compound; space group; case; functional; result
Ag2GaSnSr; Imm2; neutral native Ga interstitial, 25-atom host supercell; HISS; density of states within about 0.4 eV of the Fermi level 0.279 states/eV per atom
Al12NiRu; Amm2; neutral H interstitial, pure-element reservoirs, 28-atom supercell; PET-OMAD-S (machine-learned potential); defect formation energy 0.6 eV
In2Te; Cmcm; -; DFT (r2SCAN); density of states within about 0.4 eV of the Fermi level 0.326 states/eV per atom
FeNi6Rh; P4/mmm; neutral vacant Fe site, pure-element reservoirs, 32-atom supercell; DFT-PBEsol; defect formation energy 1.8 eV